r²SCAN predicts that Cr<sub>5</sub>FeIr<sub>6</sub> (Immm) has a magnitude of the spin contribution to the chromium magnetic moment in the presence of SOC of 2.58 Bohr magnetons and a magnitude of the spin contribution to the iron magnetic moment in the presence of SOC of 3.03 Bohr magnetons.

HSE06 predicts that AgCl<sub>6</sub>CrCs<sub>2</sub> (P-3m1) has a max abs(m) in Cr atomic spheres of 2.79 Bohr magnetons.

r²SCAN gives ScTaRh2Bi2 (Pmn21) a Bi 6s orbital occupancy per atom of 1.6, a barycentre of the filled part of the Bi 6s band referenced to the valence band edge E<sub>v</sub> of -11.72 eV, a Bi 6p orbital occupancy per atom of 3.6 and a barycentre of the filled part of the Bi 6p band referenced to the valence band edge E<sub>v</sub> of -3.50 eV.

r2SCAN+rVV10 predicts that Ba<sub>5</sub>Br<sub>5</sub>Ir (C2/m) has an average Ba Bader charge of 1.31 e, an average Ir Bader charge of -2.36 e and an average Br Bader charge of -0.83 e.